Computed values

Nb4Cu3 (P6/mmm) / PBEsol / lowest optical phonon at the zone centre (negative if imaginary) 107.5 cm⁻¹ / resistivity from phonons at 300 K (in the basal plane) 67.63 μΩ cm / resistivity from phonons at 300 K (along c) 23.83 μΩ cm / electron-phonon coupling constant λ 0.700 / electrons' mean free path at 300 K 3.010 nm